Calculated properties

An isolated 3.1 nm thick (111) slab of TiSi2 (Fddd) (a < b < c setting, 50 atomic planes, Si-terminated top and bottom, as-cut spacing of 0.28 Å to the next Si plane) was studied in r2SCAN meta-GGA (remark: not checked against measurements; partly reconstructed from the ideal cut), where its energy per atom relative to the bulk crystal at 0 K (excess atoms referenced to diamond-structure Si) equals 0.112 eV per atom and its nominal-area surface energy γ (0 K, excess atoms at the chemical potential of bulk Si in the diamond structure) equals 1.99 J/m².